DFT results

[HSE] ZnO, N-Ag pair (N_O–Ag_Zn), charge +2, spin 1, about Cs symmetry, nucleus: Zn with 4 O at 1.92 to 2.11 Å, 2.89 Å from the atom with the most spin, mean of 2 alike: CQ(⁶⁷Zn) = 40.7 MHz, nuclear quadrupole coupling asymmetry η = 0.15, net spin within the atom's Voronoi cell = 0.013 electrons, spin-up minus spin-down s occupation in the atom's PAW sphere = 0.002 electrons, site-projected net spin of p character (PAW sphere) = 0.006 electrons, d-projected spin magnetization within the atom's PAW sphere = 0.006 electrons
[r²SCAN on HSE06 geometries] AlN, Zn-Zn pair (Zn_Al–Zn_Al), charge 0, spin 1, about Cs symmetry, nucleus: Zn with 4 N at 1.94 to 2.30 Å, part of the defect, 1.98 Å from the atom with the most spin (remark: sensitive to the k-mesh): CQ(⁶⁷Zn) = 58.1 MHz, net spin within the atom's Voronoi cell = 0.061 electrons
[HSE] InGaZnO4 (space group P2/m), W on In's site next to Zn on Ga's site, Ga and Zn ordered in rows, charge 0, spin 1, on the In site with 6 O at a mean 2.19 Å, about Cs symmetry, nucleus: Zn with 4 O at 1.93 to 2.05 Å, 3.56 Å from the atom with the most spin, mean of 2 alike (remark: sensitive to the k-mesh): CQ(⁶⁷Zn) = 11.6 MHz, nuclear quadrupole coupling asymmetry η = 0.70, net spin within the atom's Voronoi cell = 0.002 electrons, spin-up minus spin-down s occupation in the atom's PAW sphere = 0.001 electrons, site-projected net spin of p character (PAW sphere) = 0.001 electrons